Simulation summary

atomic Cl adsorbed on Mo(111) | optB88-vdW//rev-vdW-DF2 (remark: the same calculation in rev-vdW-DF2 missed its lab check on binding energies) | ΔG of adsorption at 200 °C and a pressure of 10 Pa, harmonic adsorbate model: -3.42 eV | ΔG of adsorption at 300 °C and a pressure of 10 Pa, harmonic adsorbate model: -3.23 eV | ΔG of adsorption at 400 °C and a pressure of 10 Pa, harmonic adsorbate model: -3.03 eV
adsorbed CH$_{3}$CHO on the Si-terminated (011) facet of IrSi (axes chosen so that b < a < c) | detailed balance with unit sticking on optB88-vdW//rev-vdW-DF2 (remark: the same calculation in rev-vdW-DF2 missed its lab check on binding energies) | log10(k$_{d}$/s⁻¹) for desorption at 200 °C: 1.6 | log10(k$_{d}$/s⁻¹) for desorption at 300 °C: 4.5 | log10(k$_{d}$/s⁻¹) for desorption at 400 °C: 6.5